Computed values

Calculations on the reaction O-H* + Hf(NO3)4 → O-Hf(NO3)3* + HNO3 at a full inhibitor layer of bis(dimethylamino)dimethylsilane (bound by SiMe2(NMe2)2 + H* → SiC4H12N* + C2H7N; 1.7 per nm²) on amorphous HfO2 with 6.7 OH per nm² (1.19 nm² cell) with HSE06-D3(BJ)//r2SCAN+rVV10 (remark: not checked against measurements; one patch of a glass that a learned potential made) yield a reaction energy with the products still adsorbed, referenced to the separated reactants of -1.00 eV and an overall reaction energy, separated reactants to separated products of -1.43 eV.